Formula  Case  Theory  Remark  Quadrupole coupling C_Q of ¹⁷O [MHz]  Field-gradient asymmetry η
InGaZnO<sub>4</sub> with an amorphous structure  O atom (bonded to 1 Ga and 2 Zn; 3.07 Å from the defect) at an O vacancy (charge 0; the missing O was bonded to 3 In and 1 Zn; nearest metals In at 1.7 Å, Zn at 1.7 Å, In at 2.3 Å, In at 2.6 Å and Ga at 3.6 Å)  r2SCAN meta-GGA  such values missed their lab check; a learned potential made the glass  5.26  0.39